Calculated properties

Compound & Symmetry & Method & Result & measured \\
\hline
UO2(SO3) & P21/m & r²SCAN+rVV10 & formation energy -2.36 eV per atom & UO2(SO3) (phase not stated): formation enthalpy -1661 kJ/mol, or -2.4593 eV/atom (298.15 K, solution calorimetry) \\
HfPtSn & F-43m & r²SCAN, of the electrons alone & refractive index 3.840; birefringence 0.000 & - \\